We ran r2SCAN meta-GGA on the (112) surface of ZrCuGeP (space group P4/nmm) (ending in P over Zr2Cu2Ge2) and found that its mean tensile surface stress (τ11 + τ22)/2 is 2.2 N/m.